DFT results

crystal & symmetry & case & functional & remark & calculated band gap [eV] \\
\hline
rhombohedral Mg$_3$ZnSe$_4$ & R-3m & - & LDA+U & - & 0.77 \\
cubic Co$_3$Ni & Pm-3m & - & HISS & doubtful: the cell isn't fully relaxed & 0.00 \\
rhombohedral Y$_2$ScAlO$_6$ & R-3 & with the lattice vectors of La$_2$ScAlO$_6$ & GGA-PBEsol & doubtful: two programs disagree under PBEsol & 4.33 \\
Ca2Cu2AsSb & P-6m2 & +2.4% biaxial strain in the (10-10) plane, other dimensions held & optB86b-vdW & - & 0.00 \\